1. ZnAlPSe [R3m]: PBEsol static relative permittivity 10.3
2. Si3Ge11 [R3m]: r2SCAN (remark: doubtful) electron effective mass m* 0.20 m₀
3. TiRuCu4 [F-43m], on the lattice of TiAgCu4: HSE12 density of states N(E) averaged over approximately EF ± 0.2 eV 0.591 states/eV per atom
4. Ba2Mg3Ga [R-3m]: HSE06 atomic volume 31.4 Å³/atom